Computed values

Q: What does r2SCAN+rVV10 give for Zr₃Al₃C₅(0001)/strontium hydride chloride (001), lattice match 2?
A: The shortest distance across is 2.47 Å and the interface dipole is 0.438 eV.

Task: estimate the r2SCAN+rVV10 with HSE06 band edges result for titanium carbide (100) on a beryllium carbide (111) substrate (remark: this method failed a lab check: a barrier's change between two metals on one substrate).
Answer: electron barrier 1.57 eV and hole barrier 0.338 eV